When GaIr2Mg [P4/mmm] is calculated with DFT (r2SCAN) (remark: without LO-TO splitting), the top optical phonon is 354 cm⁻¹.
We ran PET-OMAD-S (machine-learned potential) on ordered In0.5Al0.5S [C2/c] (remark: without LO-TO splitting) and found that its top optical phonon is 489 cm⁻¹.